Pd<sub>6</sub>TeS<sub>5</sub> (R32, #155)
functional: hybrid DFT (HSE06)
remark: doubtful: the cell and its end members may not have kept one structure
alloy formation enthalpy from the P63/mmc parent compounds PdTe and PdS: 19.62 meV/atom

Pd<sub>3</sub>TeS<sub>2</sub> (R32, #155)
functional: DFT (LDA)
remark: doubtful: it includes the strain energy of another functional's geometry
alloy formation enthalpy from the P63/mmc parent compounds PdTe and PdS: 45.29 meV/atom